Calculated properties

crystal & case & functional & remark & electron affinity [eV] \\
\hline
PtSe2 & sheet, +1% uniaxial strain in its plane, at right angles to a shortest lattice vector & LAK & - & 4.4 \\
BiInSeTe$_2$ & freestanding sheet & DFT-PBE & - & 4.9 \\
WSSe & freestanding sheet & DFT-PBEsol & doubtful & 4.0 \\
W2Te3S & sheet, +3% biaxial strain in its plane & rVV10 & doubtful & 4.3 \\
GaS & sheet & PBE+D3 & - & 3.8 \\
ordered GeS$_{0.5}$Se$_{0.5}$ & freestanding sheet & DFT-r2SCAN & - & 3.1 \\
SnSSe & freestanding sheet & DFT-HSE06 & doubtful & 5.2 \\
AsSbSeTe$_2$ & freestanding sheet & HSEsol & - & 4.3 \\